{"compound": "PbCdMnFe", "space_group": "P4mm, No. 99", "system": "external pressure of 6 GPa", "method": "WC", "net magnetization [μB/atom]": 1.41}
{"compound": "Cr3Ge", "space_group": "Pm-3m", "system": "-2.25% biaxial strain in the (111) plane", "method": "GGA-PBEsol", "remark": "doubtful: the average over energy may be far from the value at the Fermi level itself, and can even change the other way", "density of states within about 0.2 eV of the Fermi energy [states/eV per atom]": 1.378}